Simulation summary

Task: estimate the PBE0-D3(BJ)/SMD//B3LYP-D4 with no outer waters result for [Zn(H<sub>2</sub>O)<sub>6</sub>]²⁺ + C<sub>5</sub>H<sub>8</sub>NO<sub>2</sub>⁻ = [Zn(C<sub>5</sub>H<sub>8</sub>NO<sub>2</sub>)(H<sub>2</sub>O)<sub>4</sub>]⁺ + 2 H<sub>2</sub>O (aqueous) (ligand, in any protonation state: L-prolinate) (remark: the same calculation in ωB97M-V/SMD missed its lab check; the method's mean absolute error on like measurements is 8.8 log units).
Answer: log stability constant (log₁₀ K) at 25 °C 13.1

Q: What does PBE0-D3(BJ)/SMD//B3LYP-D4 with no outer waters give for the ligand substitution [Co(H<sub>2</sub>O)<sub>6</sub>]³⁺ + C<sub>5</sub>H<sub>7</sub>O<sub>2</sub>⁻ → [Co(C<sub>5</sub>H<sub>7</sub>O<sub>2</sub>)(H<sub>2</sub>O)<sub>4</sub>]²⁺ + 2 H<sub>2</sub>O in water (ligand, in any protonation state: acetylacetonate) (remark: the same calculation in ωB97M-V/SMD missed its lab check; the method's mean absolute error on like measurements is 8.8 log units; a ligand is largely a radical, so the oxidation state is only formal)?
A: The log stability constant (log₁₀ K) at 25 °C is 38.8.

Q: What does PBE0-D3(BJ)/SMD//B3LYP-D4 with no outer waters give for the formation of [MnCl<sub>2</sub>(H<sub>2</sub>O)<sub>4</sub>]⁺ from [MnCl(H<sub>2</sub>O)<sub>5</sub>]²⁺ and Cl⁻ in water with loss of H<sub>2</sub>O (remark: the same calculation in ωB97M-V/SMD missed its lab check; the method's mean absolute error on like measurements is 8.8 log units)?
A: The log stability constant (log₁₀ K) at 25 °C is 13.5.

Task: estimate the ωB97M-V/SMD//B3LYP-D4 with no outer waters result for the displacement of one H<sub>2</sub>O from [In(H<sub>3</sub>SiO<sub>4</sub>)(H<sub>2</sub>O)<sub>5</sub>]²⁺(aq) by H<sub>3</sub>SiO<sub>4</sub>⁻(aq) to form [In(H<sub>3</sub>SiO<sub>4</sub>)<sub>2</sub>(H<sub>2</sub>O)<sub>4</sub>]⁺(aq) (ligand, in any protonation state: silicate) (remark: this method missed its lab check; the method's mean absolute error on like measurements is 8.1 log units).
Answer: log stability constant (log₁₀ K) at 25 °C 14.5 and standard Gibbs energy of reaction (Δ<sub>r</sub>G°) at 25 °C -82.8 kJ/mol

Q: What does r2SCAN-D4/SMD//B3LYP-D4 with no outer waters give for the aqueous equilibrium [Ga(H2O)6]³⁺ + NH3 ⇌ [Ga(NH3)(H2O)5]³⁺ + H2O (remark: the same calculation in ωB97M-V/SMD missed its lab check; the method's mean absolute error on like measurements is 8.8 log units)?
A: The log stability constant (log₁₀ K) at 25 °C is 7.8.

Q: What does PBE0-D3(BJ)/SMD//B3LYP-D4 with 12 explicit outer waters give for [Ru(NH<sub>3</sub>)<sub>2</sub>(H<sub>2</sub>O)<sub>4</sub>]²⁺ + NH<sub>3</sub> ⇌ [Ru(NH<sub>3</sub>)<sub>3</sub>(H<sub>2</sub>O)<sub>3</sub>]²⁺ + H<sub>2</sub>O in water (remark: the same calculation in ωB97M-V/SMD missed its lab check; the method's mean absolute error on like measurements is 2.2 log units)?
A: The log stability constant (log₁₀ K) at 25 °C is 7.4.

Q: What does PBE0-D3(BJ)/SMD//B3LYP-D4 with no outer waters give for the aqueous equilibrium [Cu(H2O)6]²⁺ + NCS⁻ ⇌ [Cu(NCS)(H2O)5]⁺ + H2O (ligand, in any protonation state: thiocyanate) (remark: the same calculation in ωB97M-V/SMD missed its lab check; the method's mean absolute error on like measurements is 8.8 log units)?
A: The log stability constant (log₁₀ K) at 25 °C is 9.0.

Task: estimate the PBE0-D3(BJ)/SMD//B3LYP-D4 with 12 explicit outer waters result for the aqueous equilibrium [Fe(H2O)6]³⁺ + CO3²⁻ ⇌ [Fe(HCO3)(OH)(H2O)4]⁺ + H2O (ligand, in any protonation state: carbonate) (remark: the same calculation in ωB97M-V/SMD missed its lab check; the method's mean absolute error on like measurements is 2.2 log units).
Answer: log stability constant (log₁₀ K) at 25 °C 12.4

Task: estimate the ωB97M-V/SMD//B3LYP-D4 with 12 explicit outer waters result for [Ca(H<sub>2</sub>O)<sub>8</sub>]²⁺ + NO<sub>3</sub>⁻ = [Ca(NO<sub>3</sub>)(H<sub>2</sub>O)<sub>6</sub>]⁺ + 2 H<sub>2</sub>O (aqueous) (ligand, in any protonation state: nitrate) (remark: this method missed its lab check; the method's mean absolute error on like measurements is 1.8 log units).
Answer: log stability constant (log₁₀ K) at 25 °C 3.6 and standard Gibbs energy of reaction (Δ<sub>r</sub>G°) at 25 °C -20.3 kJ/mol

Q: What does LC-ωPBE-D3(BJ)/SMD//B3LYP-D4 with no outer waters give for the aqueous equilibrium [ZrF5(H2O)]⁻ + F⁻ ⇌ [ZrF6]²⁻ + H2O (remark: the same calculation in ωB97M-V/SMD missed its lab check; the method's mean absolute error on like measurements is 8.8 log units)?
A: The log stability constant (log₁₀ K) at 25 °C is 15.7.

Task: estimate the LC-ωPBE-D3(BJ)/SMD//B3LYP-D4 with no outer waters result for [Mn(H<sub>2</sub>O)<sub>6</sub>]²⁺ + C<sub>2</sub>H<sub>3</sub>N<sub>3</sub> ⇌ [Mn(C<sub>2</sub>H<sub>3</sub>N<sub>3</sub>)(H<sub>2</sub>O)<sub>5</sub>]²⁺ + H<sub>2</sub>O in water (ligand, in any protonation state: 1,2,4-triazole) (remark: the same calculation in ωB97M-V/SMD missed its lab check; the method's mean absolute error on like measurements is 8.8 log units).
Answer: log stability constant (log₁₀ K) at 25 °C 0.6

Q: What does r2SCAN-D4/SMD//B3LYP-D4 with 12 explicit outer waters give for the displacement of one H<sub>2</sub>O from [Cr(HO<sub>2</sub>)(H<sub>2</sub>O)<sub>5</sub>]²⁺(aq) by HO<sub>2</sub>⁻(aq) to form [Cr(HO<sub>2</sub>)<sub>2</sub>(H<sub>2</sub>O)<sub>4</sub>]⁺(aq) (ligand, in any protonation state: peroxide) (remark: the same calculation in ωB97M-V/SMD missed its lab check; the method's mean absolute error on like measurements is 1.9 log units)?
A: The log stability constant (log₁₀ K) at 25 °C is 6.4.